DFT results

Si-terminated fluorite CoSi2(111) with one adsorbed H atom per cell, cut with its top layer 0.77 Å above the next (Co) layer, 147 Å² surface cell by r²SCAN + Boltzmann transport (remark: this method missed its lab check on pure metals) => non-specularity 1 − p of electron scattering (0 if specular) 0.367, excess resistivity × film thickness per surface, thick-film limit 6.93 μΩ cm nm, diffuse scattering cross section per defect 7.8 Å², Δ(ρd) at 1 defect/nm², relative to the clean surface 1.48 μΩ cm nm
C11b MoSi2(110) with a flat, clean surface, (1×1) slab by r²SCAN + Boltzmann transport (remark: this method missed its lab check on pure metals) => non-specularity 1 − p of electron scattering (0 if specular) 0.000, thickness-normalized surface resistivity contribution, Δρ·t per surface, thick film, current-direction average 0.00 μΩ cm nm, resistivity size-effect coefficient per surface, Δρ × t, thick-film limit, transport along [1-10] 0.00 μΩ cm nm, resistivity size-effect coefficient per surface, Δρ × t, thick-film limit, transport along [001] 0.00 μΩ cm nm, degree of diffuse electron scattering 1 - p without relaxation (0 when purely specular) 0.000, (ρ − ρ_bulk)·d per surface of a thick film in the fully diffuse limit 91.77 μΩ cm nm
fcc Rh(100) with one adsorbed O atom per cell, 116 Å² surface cell by PBEsol + Boltzmann transport (remark: the same calculation in r2SCAN missed its lab check) => non-specularity 1 − p of electron scattering (0 if specular) 0.555, excess resistivity × film thickness per surface, thick-film limit 3.72 μΩ cm nm, diffuse scattering cross section per defect 20.2 Å², Δ(ρd) at 1 defect/nm², relative to the clean surface 1.35 μΩ cm nm
Mo/Si-terminated A15 Mo3Si(100) with 8.4 O atoms per nm², deposited at random and annealed, mean over 2 configurations, 95 Å² surface unit cell by r²SCAN + Boltzmann transport (remark: this method missed its lab check on pure metals) => non-specularity 1 − p of electron scattering (0 if specular) 0.685, thickness-normalized surface resistivity contribution, Δρ·t per surface, thick film, current-direction average 13.66 μΩ cm nm, thickness times the resistivity added by one surface of a thick film, for current along whichever of two perpendicular surface axes is less resistive 12.88 μΩ cm nm, excess resistivity–thickness product per surface of a thick film for transport along the more resistive of two orthogonal surface directions 14.47 μΩ cm nm
Al-terminated θ-CuAl2(110) with one surface Al vacancy per cell, cut with its top layer 1.35 Å above the next (Al) layer, termination variant 1, 163 Å² surface cell by LAK + Boltzmann transport (remark: the same calculation in r2SCAN missed its lab check on pure metals) => non-specularity 1 − p of electron scattering (0 if specular) 0.619, thickness-normalized surface resistivity contribution, Δρ·t per surface, thick film, current-direction average 8.32 μΩ cm nm, resistivity size-effect coefficient per surface, Δρ × t, thick-film limit, transport along [001] 6.90 μΩ cm nm, resistivity size-effect coefficient per surface, Δρ × t, thick-film limit, transport along [1-10] 9.75 μΩ cm nm, diffuse scattering cross section per defect 37.2 Å², Δ(ρd) at 1 defect/nm², relative to the clean surface 5.00 μΩ cm nm
bcc W(100) surface with one Cl adatom per surface cell, cell cross-section parallel to the surface: 161 Å² by PBEsol with spin–orbit coupling + Boltzmann transport (remark: the same calculation in r2SCAN missed its lab check; the bare face reconstructs in this cell) => non-specularity 1 − p of electron scattering (0 if specular) 0.511, excess resistivity × film thickness per surface, thick-film limit 10.33 μΩ cm nm, diffuse scattering cross section per defect 14.3 Å², Δ(ρd) at 1 defect/nm², relative to the clean surface 2.88 μΩ cm nm
C54 TiSi2(001) with one adsorbed Si atom per cell, 157 Å² surface cell, with a the shortest axis and c the longest by PBEsol + Boltzmann transport (remark: the same calculation in r2SCAN missed its lab check on pure metals; the bare face reconstructs in this cell) => non-specularity 1 − p of electron scattering (0 if specular) 0.425, thickness-normalized surface resistivity contribution, Δρ·t per surface, thick film, current-direction average 7.01 μΩ cm nm, resistivity size-effect coefficient per surface, Δρ × t, thick-film limit, transport along [100] 7.23 μΩ cm nm, resistivity size-effect coefficient per surface, Δρ × t, thick-film limit, transport along [010] 6.79 μΩ cm nm, diffuse scattering cross section per defect 28.1 Å², Δ(ρd) at 1 defect/nm², relative to the clean surface 4.64 μΩ cm nm
Pd/Si-terminated Fe2P-type Pd2Si(0001) roughened by 0.5 monolayer of its own atoms on random lattice sites, mean of 2 samples, cut with its top layer 1.75 Å above the next (Pd/Si) layer, termination variant 1, 145 Å² surface cell by LAK + Boltzmann transport (remark: the same calculation in r2SCAN missed its lab check on pure metals) => non-specularity 1 − p of electron scattering (0 if specular) 0.709, excess resistivity × film thickness per surface, thick-film limit 34.08 μΩ cm nm